{"formula": "(110) Al2CoRh surface", "sg": "P4/mmm", "case": "8.3 Å film", "xc": "PBE", "surface energy σ [J/m²]": 1.96}
{"formula": "(010) CoGe2Ni surface", "sg": "Pmn2_1", "case": "5.3 Å film", "xc": "RPBE", "remark": "doubtful: it includes the strain energy of another functional's geometry", "surface energy σ [J/m²]": 1.75}
{"formula": "(010) BaBiPd2Sb surface", "sg": "Pmm2", "case": "12.2 Å film", "xc": "PBEsol", "remark": "doubtful: it includes the strain energy of another functional's geometry", "surface energy σ [J/m²]": 0.81}
{"formula": "(11-20) AlBaGa3Sr surface", "sg": "P3m1", "case": "4.4 Å film", "xc": "LDA", "remark": "doubtful: it includes the strain energy of another functional's geometry", "surface energy σ [J/m²]": 0.96}
{"formula": "MnCoPdNi", "sg": "Pmm2", "case": "(110) surface, 8.5 Å film", "xc": "MACE-MPA-0 (machine-learned potential)", "surface energy σ [J/m²]": 1.54}
{"formula": "Si2CGe", "sg": "R3m", "case": "(11-20) surface, 3.5 Å film", "xc": "PBE", "surface energy σ [J/m²]": 0.44}
{"formula": "(11-20) C2K2Pt surface", "sg": "P-3m1", "case": "7.6 Å film", "xc": "PBEsol", "surface energy σ [J/m²]": 0.40}
{"formula": "(10-10) F6HfLi2 surface", "sg": "P-31m", "case": "4.3 Å film", "xc": "PBE", "remark": "doubtful: it includes the strain energy of another functional's geometry", "surface energy σ [J/m²]": 0.32}
{"formula": "(0001) β-N4Sn3 surface", "case": "6.9 Å film", "xc": "PBEsol", "surface energy σ [J/m²]": 1.39}
{"formula": "(10-10) PtRh surface", "sg": "R-3m", "case": "3.9 Å film", "xc": "SevenNet-l3i5 (machine-learned potential)", "surface energy σ [J/m²]": 1.69}
{"formula": "(100) InN5Sc4 surface", "sg": "C2/m", "case": "18.4 Å film", "xc": "LDA", "remark": "doubtful: it includes the strain energy of another functional's geometry", "surface energy σ [J/m²]": 3.46}
{"formula": "(110) CNa surface", "sg": "I4_1/acd", "case": "12.0 Å film", "xc": "PBE+D4", "remark": "doubtful: it includes the strain energy of another functional's geometry", "surface energy σ [J/m²]": 0.50}
{"formula": "(110) HfPtSi surface", "sg": "Pnma", "case": "5.0 Å film", "xc": "r2SCAN", "remark": "doubtful: it includes the strain energy of another functional's geometry", "surface energy σ [J/m²]": 2.13}
{"formula": "(010) NbO5Ta surface", "sg": "P2_1/m", "case": "9.6 Å film", "xc": "PBE", "remark": "doubtful: it includes the strain energy of another functional's geometry", "surface energy σ [J/m²]": 0.67}
{"formula": "(101) ThCr2Si2-type As2BaZn2 surface", "case": "11.7 Å film", "xc": "PBEsol", "surface energy σ [J/m²]": 0.64}
{"formula": "Pt2Mo-type VNi2", "sg": "Immm", "case": "(110) surface, 8.1 Å film", "xc": "MEAM (force field)", "surface energy σ [J/m²]": 2.00}